DFT results

diamond cubic Si, Cr interstitial defect adjacent to substitutional Ge by HSE06 (remark: shallow levels aren't counted) → only stable defect charge 1 e
alpha-Ge, substitutional P adjacent to substitutional In by HSE06 (remark: shallow levels aren't counted) → only stable defect charge 0 e
zincblende GaAs (space group F-43m), Se on the As site adjacent to B on the Ga site by HSE06 (remark: shallow levels aren't counted) → only stable defect charge 1 e